Computed values

When AlGa3AsP3 (space group R3m) is calculated with GGA-PBEsol, the a-axis length is 7.781 Å, the lattice parameter c is 9.526 Å, the density is 4.030 g/cm³ and the average nearest-neighbor distance is 2.375 Å.
We ran PBE+U on Mn2LiO3F (space group Pnma) and found that its a-axis length is 5.846 Å, its b is 6.127 Å and its lattice parameter c is 8.764 Å.